Calculations on V solute in orthorhombic IrSi (space group Pnma) (Δμi ≤ 0 and vacancy E_f ≥ 0 as the only bounds on the rich limits, no limits from other compounds) with DFT (r2SCAN) (remark: this method missed its lab check; this route is in doubt) yield an activation energy for Ir-vacancy-mediated diffusion at equilibrium under Ir-rich conditions, referenced to the most stable site of 5.68 eV and an equilibrium activation energy for diffusion by the Ir vacancy mechanism, relative to its most stable site (Si-rich limit) of 3.43 eV.